At the mBEEF level, Ag2AuCoO4 (Pm) (on the lattice of Na2AuCoO4) shows a maximum spin magnetic moment on a single atom of 1.585 Bohr magnetons.
At the vdW-DF3-opt2 level, RuPt (P4/mmm) (+5.4% shear strain between [100] and [001]) shows a DOS near EF (about ±0.2 eV) of 1.405 states/eV per atom, a ⟨vF⟩ of 4.611 10⁵ m/s, an E_strained − E_unstrained of 28.28 meV/atom and a shear stress of 11.28 GPa.